Calculated properties

According to vdW-DF-cx, Ni2MgSi (P63/mmc, No. 194) (remark: doubtful: it includes the strain energy of another functional's geometry) has a ΔHf of -0.43 eV atom⁻¹.
At the GFN1-xTB (tight binding) level, Al2PAs (R3m) (+2.4% biaxial strain in the (0001) plane) shows a lowest zone-center optical phonon frequency (negative if imaginary) of 69.30 cm^-1.
At the GGA-PBE level, WMo5N6 (C2/m) (+1.12% shear strain between [100] and [001]) shows an electronic DOS in a window of about ±0.4 eV centered on the Fermi energy of 0.484 states/eV per atom, a total energy per atom referenced to zero strain of 1.044 meV per atom and a τ_shear of 2.968 GPa.
According to MACE-MPA-0 (machine-learned potential), NiIrSi (F-43m, No. 216) (remark: without LO-TO splitting) has a highest optical phonon frequency at Γ of 230 cm^-1.